DFT results

| Crystal | System | Functional | Remark | Result |
|---|---|---|---|---|
| Ru(0001) surface with a monolayer of hydrogen adsorbed at fcc hollow sites | N atom (in C6H18N3Sn; bonded to 2 C and Sn; one of 2 alike) of reacted Sn(NMe2)4 (split into C6H18N3Sn (on Ru) and C2H7N (with H from the slab, with no bond to the surface)), surface concentration Γ = 0.99 nm⁻² | r2SCAN on r2SCAN+rVV10 geometries | other products may be lower | N Bader charge (ground state) -1.29 e; difference between the highest and lowest initial-state N 1s shifts of like atoms 0.06 eV |
| glassy InGaZnO4 | O atom (bonded to 3 Ga at 1.84 to 1.96 Å), sample 7, generated by quenching, no defect introduced | r2SCAN with semicore states | such values missed their lab check; a learned potential made the glass | nuclear quadrupole coupling constant C_Q of ¹⁷O 4.84 MHz |
| β-silicon nitride | Sb at the Si position, M_tot = 0 μ_B at q = -1, M_tot = 1 μ_B at q = -2 | HISS | it has rearranged away from the named sites; such values missed their lab check | relaxation energy in charge state -1, from the equilibrium geometry of charge state -2 1.23 eV; dimensionless Huang–Rhys coupling constant S for the defect relaxing in charge state -1 from its charge -2 geometry 27; ħω_eff, charge state q = -1, along the -1/-2 configuration coordinate 40 meV; relaxation energy in charge state -2, from the equilibrium geometry of charge state -1 1.06 eV; dimensionless Huang–Rhys coupling constant S for the defect relaxing in charge state -2 from its charge -1 geometry 30; ħω_eff, charge state q = -2, along the -1/-2 configuration coordinate 31 meV |
| gas-phase reaction AlCl2 → AlCl + Cl | - | PBE0-D3(BJ) | - | length of the Al-Cl bond to the dissociating ligand before dissociation 2.101 Å; total Wiberg-Mayer bond index to the leaving ligand 1.00; relaxed force constant of the bond that breaks 241 N/m; QTAIM charge of the leaving ligand in the reactant -0.81 e; vertical electronic dissociation energy (unrelaxed fragments) 310 kJ/mol |